DFT results

Within DFT (r2SCAN), a defect pair of Be at the Al position and an Al-site vacancy in AlN (net spin 0 μB at charge 0 and 1 μB at charge -1) (remark: the spin is unsure; may be a broken-symmetry spin state; such energies were too low in their lab check) is found to have an E$_{em}$ for electron capture at q = 0 (vertical, if radiative) of 3.56 eV, a vertical electron photoionization energy of the defect in charge state -1 of 4.47 eV, a vertical luminescence energy for valence-band hole capture, initial defect charge -1 of 0.44 eV and a vertical hole photoionization energy of the defect in charge state 0 of 1.35 eV.
Within hybrid DFT (HSE06), a defect pair of C at the Si position and a Si-site vacancy in zinc-blende SiGe (an ordered alloy, net spin 1 μB at charge +1 and 0 μB at charge 0) (remark: the same atoms are lower as another defect; the spin is unsure; may be a broken-symmetry spin state; such energies were too low in their lab check) is found to have an E$_{em}$ for electron capture at q = +1 (vertical, if radiative) of 0.87 eV and a vertical hole photoionization energy of the defect in charge state +1 of 0.22 eV.
Te at the O position in baddeleyite (ZrO$_2$) (on the O site with 3 Zr neighbours at a mean 2.09 Å, net spin 1 μB at charge +3 and 0 μB at charge +2, in a metastable form at charge +3) was studied in DD-r²SCAN (remark: it has rearranged away from the named sites; one charge is never the lowest (negative U); such values missed their lab check), where its E$_{em}$ for electron capture at q = +3 (vertical, if radiative) equals 2.69 eV and its vertical electron photoionization energy of the defect in charge state +2 equals 4.59 eV.
Within DFT (r2SCAN), a defect pair of Sn at the Hf position and an O-site vacancy in monoclinic HfO$_2$ (on the O site with 3 Hf neighbours at a mean 2.08 Å, net spin 0 μB at charge +2 and 1 μB at charge +1, in a metastable form at charge +1) (remark: one charge is never the lowest (negative U); the host also self-traps holes; such energies were too low in their lab check) is found to have a vertical luminescence energy for valence-band hole capture, initial defect charge +1 of 1.07 eV and a vertical hole photoionization energy of the defect in charge state +2 of 3.99 eV.
Within DFT (r2SCAN), W at the Ga position in beta-Ga$_2$O$_3$ (on the Ga site with 6 O neighbours at a mean 2.00 Å, net spin 0 μB at charge +3 and 1 μB at charge +2) (remark: such energies were too low in their lab check) is found to have an E$_{em}$ for electron capture at q = +3 (vertical, if radiative) of 0.73 eV and a vertical electron photoionization energy of the defect in charge state +2 of 2.77 eV.
Within HISS, substitutional Ni in diamond (C) (net spin 2 μB at charge 0 and 3 μB at charge -1) (remark: the spin is unsure; such values missed their lab check) is found to have an E$_{em}$ for electron capture at q = 0 (vertical, if radiative) of 3.00 eV, a vertical electron photoionization energy of the defect in charge state -1 of 3.44 eV, a vertical luminescence energy for valence-band hole capture, initial defect charge -1 of 2.58 eV and a vertical hole photoionization energy of the defect in charge state 0 of 3.02 eV.
S at the O position in alpha-Al$_2$O$_3$ (R$\bar{3}$c, No. 167) (net spin 0 μB at charge +4 and 1 μB at charge +3) was studied in hybrid DFT (HSE06) (remark: it has rearranged away from the named sites; one charge is never the lowest (negative U); an unsure charge correction; such energies were too low in their lab check), where its E$_{em}$ for electron capture at q = +4 (vertical, if radiative) equals 2.21 eV, its vertical electron photoionization energy of the defect in charge state +3 equals 7.24 eV, its vertical luminescence energy for valence-band hole capture, initial defect charge +3 equals 0.88 eV and its vertical hole photoionization energy of the defect in charge state +4 equals 5.90 eV.
Within DFT (r2SCAN), Re at the Si position in beta-Si$_3$N$_4$ (net spin 0 μB at charge -1 and 1 μB at charge -2, in a metastable form at charge -1) (remark: one charge is never the lowest (negative U); such energies were too low in their lab check) is found to have an E$_{em}$ for electron capture at q = -1 (vertical, if radiative) of 2.06 eV, a vertical electron photoionization energy of the defect in charge state -2 of 3.74 eV, a vertical luminescence energy for valence-band hole capture, initial defect charge -2 of 1.25 eV and a vertical hole photoionization energy of the defect in charge state -1 of 2.93 eV.
Within DD-r²SCAN, a defect pair of Hf at the Si position and an O-site vacancy in quartz (SiO$_2$) (P3$_2$21, No. 154) (net spin 1 μB at charge +1 and 0 μB at charge 0) (remark: one charge is never the lowest (negative U); such values missed their lab check) is found to have an E$_{em}$ for electron capture at q = +1 (vertical, if radiative) of 4.61 eV, a vertical electron photoionization energy of the defect in charge state 0 of 7.85 eV, a vertical luminescence energy for valence-band hole capture, initial defect charge 0 of 2.73 eV and a vertical hole photoionization energy of the defect in charge state +1 of 5.97 eV.
Pd on Ga's site in wurtzite GaN (P63mc) (net spin 2 μB at charge -1 and 1 μB at charge -2) was studied in HISS (remark: such values missed their lab check), where its E$_{em}$ for electron capture at q = -1 (vertical, if radiative) equals 0.16 eV, its vertical electron photoionization energy of the defect in charge state -2 equals 1.37 eV, its vertical luminescence energy for valence-band hole capture, initial defect charge -2 equals 2.69 eV and its vertical hole photoionization energy of the defect in charge state -1 equals 3.90 eV.
Within DFT (r2SCAN), substitutional Se in Si (net spin 1 μB at charge +1 and 0 μB at charge 0) (remark: such energies were too low in their lab check) is found to have an E$_{em}$ for electron capture at q = +1 (vertical, if radiative) of 0.18 eV, a vertical electron photoionization energy of the defect in charge state 0 of 0.21 eV, a vertical luminescence energy for valence-band hole capture, initial defect charge 0 of 0.56 eV and a vertical hole photoionization energy of the defect in charge state +1 of 0.59 eV.
An interstitial B atom in 4H-SiC (net spin 0 μB at charge +1 and 1 μB at charge 0, in a metastable form at charge +1) was studied in DFT (r2SCAN) (remark: one charge is never the lowest (negative U); such energies were too low in their lab check), where its E$_{em}$ for electron capture at q = +1 (vertical, if radiative) equals 0.55 eV, its vertical electron photoionization energy of the defect in charge state 0 equals 1.48 eV, its vertical luminescence energy for valence-band hole capture, initial defect charge 0 equals 1.13 eV and its vertical hole photoionization energy of the defect in charge state +1 equals 2.05 eV.